DFT results

We ran LDA on rock-salt NbC in Fm$\bar{3}$m, no. 225 and found that its electronic density of states near the Fermi level (within about 0.2 eV) is 0.353 states/eV per atom and its average v$_F$ is 8.300 10⁵ m/s.